Computed values

1. ScAgS2 (P3m1): DFT-PBEsol theoretical band gap E_g 1.34 eV
2. RuAgO3 (Pmmm): DFT-r2SCAN theoretical band gap E_g 0.00 eV